AlGaInScS6 (space group #146) by r2SCAN -> bulk modulus 73 GPa
Cu5Mo (space group #189) by PBEsol -> bulk modulus 187 GPa